| formula | space group | case | theory | result |
|---|---|---|---|---|
| monoclinic Ga2PSb | Cm | - | PET-OMat-S (machine-learned potential) | formation energy per atom 0.0 eV atom⁻¹ |
| rhombohedral CdMnTi2O6 | R3 | - | SevenNet-0 (machine-learned potential) | G_VRH 45.87 GPa; aggregate Young's modulus Y (VRH) 124.7 GPa; C11 253.7 GPa; C12 136.8 GPa; C13 95.47 GPa; C33 192.6 GPa |
| monoclinic AgBiBr4 | P2/m | at 1 GPa | PBE0@PBE | calculated bandgap energy 3.3 eV |
| tetragonal FeCo2Ni | P4/mmm | - | DFT (LDA) | average DOS within approximately ±0.2 eV of the Fermi level 0.942 states/eV per atom; average band velocity magnitude at EF 3.211 10⁵ m/s; spin polarization P close to the Fermi level -55.21 %; maximum spin magnetic moment on a single atom 2.557 μ_B |